- CHC(O)CHC* → CCHCO* + CH* on Mo(110): harmonic transition-state theory on rev-vdW-DF2 (remark: this method missed its lab check on barriers) log10(k1/s⁻¹), forward step, T = 200 °C 7.0, log10(k1/s⁻¹), forward step, T = 300 °C 8.1, log10(k1/s⁻¹), forward step, T = 400 °C 9.0, base-10 logarithm of the per-site reverse rate constant in s⁻¹ at 300 °C and unit coverages 2.2
- CCHCCHO* → CCHCCO* + H* on Ru(10-11): harmonic transition-state theory on optB88-vdW//rev-vdW-DF2 (remark: the same calculation in rev-vdW-DF2 missed its lab check on barriers) log10(k1/s⁻¹), forward step, T = 200 °C 6.4, log10(k1/s⁻¹), forward step, T = 300 °C 7.5, log10(k1/s⁻¹), forward step, T = 400 °C 8.3, base-10 logarithm of the per-site reverse rate constant in s⁻¹ at 300 °C and unit coverages 6.1
- reaction NH3* + F* → NH2* + HF* on Si-terminated NiSi2(111): harmonic transition-state theory on r2SCAN+rVV10//rev-vdW-DF2 (remark: the same calculation in rev-vdW-DF2 missed its lab check on barriers; no saddle was found on the path) log10(kf/s⁻¹) at 200 °C, per site at unit coverages -0.4, log10(kf/s⁻¹) at 300 °C, per site at unit coverages 2.4, log10(kf/s⁻¹) at 400 °C, per site at unit coverages 4.3
- dissociation of adsorbed Al(CH3)I into Al(CH3)* and I* on Al-terminated θ-CuAl2(001): harmonic transition-state theory on RPBE//rev-vdW-DF2 log10(k1/s⁻¹), forward step, T = 200 °C 10.4, log10(k1/s⁻¹), forward step, T = 300 °C 10.8, log10(k1/s⁻¹), forward step, T = 400 °C 11.2, base-10 logarithm of the per-site reverse rate constant in s⁻¹ at 300 °C and unit coverages 12.1
- HI* + O* → OH* + I* on the silicon-terminated (112) surface of tetragonal WSi2: harmonic transition-state theory on r2SCAN+rVV10//rev-vdW-DF2 (remark: the same calculation in rev-vdW-DF2 missed its lab check on barriers; the surface itself rearranges) log10(kf/s⁻¹) at 200 °C, per site at unit coverages 12.0, log10(kf/s⁻¹) at 300 °C, per site at unit coverages 12.0, log10(kf/s⁻¹) at 400 °C, per site at unit coverages 12.0, base-10 logarithm of the per-site reverse rate constant in s⁻¹ at 300 °C and unit coverages -3.2
- the reaction C2H2* → 2 CH* on Rh(111) precovered with 6.0 CO per nm², 1.01 nm² cell: harmonic transition-state theory on r2SCAN+rVV10//rev-vdW-DF2 (remark: the same calculation in rev-vdW-DF2 missed its lab check on clean surfaces' barriers; the slab's lower magnetic state isn't used) log10(k1/s⁻¹), forward step, T = 200 °C 5.9, log10(k1/s⁻¹), forward step, T = 300 °C 7.1, log10(k1/s⁻¹), forward step, T = 400 °C 8.0, base-10 logarithm of the per-site reverse rate constant in s⁻¹ at 300 °C and unit coverages 2.9
- *H2O + *Br → *HBr + *OH over Mo/N-terminated β-phase Mo2N(001): harmonic transition-state theory on RPBE//rev-vdW-DF2 (remark: only an estimate, as no saddle converged) log10(kf/s⁻¹) at 200 °C, per site at unit coverages -2.0, log10(kf/s⁻¹) at 300 °C, per site at unit coverages 0.6, log10(kf/s⁻¹) at 400 °C, per site at unit coverages 2.4
- step TiCl2* + H* → TiCl* + HCl* on the Si-terminated (111) facet of the C54 phase of TiSi2: harmonic transition-state theory on rev-vdW-DF2 (remark: this method missed its lab check on barriers) log10(kf/s⁻¹) at 200 °C, per site at unit coverages -1.6, log10(kf/s⁻¹) at 300 °C, per site at unit coverages 1.0, log10(kf/s⁻¹) at 400 °C, per site at unit coverages 2.9, base-10 logarithm of the per-site reverse rate constant in s⁻¹ at 300 °C and unit coverages 10.4
- the reaction Ni(Cp)* → Ni(cyclo[CCHCHCHCH])* + H* on Al/Ni-terminated NiAl(110) precovered with 3.2 I per nm², 0.94 nm² cell: harmonic transition-state theory on r2SCAN+rVV10//rev-vdW-DF2 (remark: the same calculation in rev-vdW-DF2 missed its lab check on clean surfaces' barriers; the barrier may be too high, as the path starts above the reactants' lowest state) log10(k1/s⁻¹), forward step, T = 200 °C -7.0, log10(k1/s⁻¹), forward step, T = 300 °C -3.6, log10(k1/s⁻¹), forward step, T = 400 °C -1.1, base-10 logarithm of the per-site reverse rate constant in s⁻¹ at 300 °C and unit coverages 3.8
- SiH2I* → SiHI* + H* on Co/Si-terminated CoSi(100): harmonic transition-state theory on rev-vdW-DF2 (remark: this method missed its lab check on barriers) log10(k1/s⁻¹), forward step, T = 200 °C 11.0, log10(k1/s⁻¹), forward step, T = 300 °C 11.4, log10(k1/s⁻¹), forward step, T = 400 °C 11.7
- reaction Ir(MeCp)* → Ir* + (MeCp)* on Ir(211): harmonic transition-state theory on r2SCAN+rVV10//rev-vdW-DF2 (remark: the same calculation in rev-vdW-DF2 missed its lab check on barriers; DFT didn't follow the whole path; the saddle is mainly another motion than the bond's breaking) log10(k1/s⁻¹), forward step, T = 200 °C -2.2, log10(k1/s⁻¹), forward step, T = 300 °C 0.5, log10(k1/s⁻¹), forward step, T = 400 °C 2.4, base-10 logarithm of the per-site reverse rate constant in s⁻¹ at 300 °C and unit coverages 1.3
- SiH3CH3* → CH3* + SiH3* on Cu(111): harmonic transition-state theory on RPBE//rev-vdW-DF2 (remark: a lower path, on which other bonds change too, may exist; the reactant is unbound in this method, so this means little) log10(k1/s⁻¹), forward step, T = 200 °C -6.0, log10(k1/s⁻¹), forward step, T = 300 °C -2.8, log10(k1/s⁻¹), forward step, T = 400 °C -0.5